{"compound": "orthorhombic NbRuCoAg", "space_group": "Pmmm", "system": "substitutional Au impurity at the Co site, substituted fraction x = 1/8", "method": "optB88-vdW", "remark": "doubtful: it includes the strain energy of another functional's geometry", "substitution energy [eV]": -0.1}
{"compound": "Zr2Se3Te", "system": "neutral Se-on-Te antisite in a sheet, 36 atoms per supercell, pure elements as reference", "method": "MS-B86bl", "remark": "doubtful: it includes the strain energy of another functional's geometry", "formation energy [eV]": -0.7}
{"compound": "orthorhombic TiNb2Si6", "space_group": "C222", "system": "(001) facet, film thickness 19.7 Å", "method": "MGGAC", "density of states within about 0.2 eV of the Fermi level [states/eV per atom]": 0.470}
{"compound": "hexagonal Ru5Rh", "space_group": "P-6m2", "system": "(11-20) facet, film thickness 8.1 Å", "method": "optB88-vdW", "density of states within about 0.2 eV of the Fermi level [states/eV per atom]": 1.493}
{"compound": "monoclinic Ge2SeO3", "space_group": "P2_1", "method": "hybrid DFT (HSE06)", "formation energy [eV/atom]": -1.3}
{"compound": "Ga7As5Sb2", "space_group": "P1", "system": "neutral O interstitial, 28-atom cell", "method": "evGW0@r2SCAN", "calculated widest gap near the Fermi level [eV]": 1.143, "calculated gap between filled and empty levels [eV]": 1.143}
{"compound": "BaCo2B2", "space_group": "I4/mmm", "method": "DFT (LDA)", "calculated band gap [eV]": 0.0}
{"compound": "trigonal Ni4Co8Pd3Pt", "space_group": "P3m1", "method": "DFT (PBEsol)", "volume [Å³/atom]": 12}
{"compound": "rhombohedral Sc4Rh2Ga", "space_group": "R-3m", "system": "(0001) facet, film thickness 14.5 Å", "method": "hybrid DFT (HSE06)", "calculated band gap [eV]": 0.0}
{"compound": "GaAl2P2Sb", "space_group": "Imm2", "system": "Se substituting for Sb, 1 in 5", "method": "DFT (PBEsol)", "calculated widest gap near the Fermi level [eV]": 0.962, "calculated gap between filled and empty levels [eV]": 0.000}
{"compound": "tetragonal YPdAs2", "space_group": "P4/nmm", "system": "(100) facet, film thickness 12.0 Å", "method": "hybrid DFT (HSE06)", "remark": "doubtful: it includes the strain energy of another functional's geometry", "surface energy [J/m2]": 1.0}
{"compound": "cubic CmAs", "space_group": "Fm-3m", "system": "(001) facet, film thickness 8.7 Å", "method": "DFT (PBEsol)", "work function [eV]": 3.8}